Formula	Space group	Theory	Formation energy [eV/atom]
GaAlNBi	Pmn21	optB88-vdW	-0.27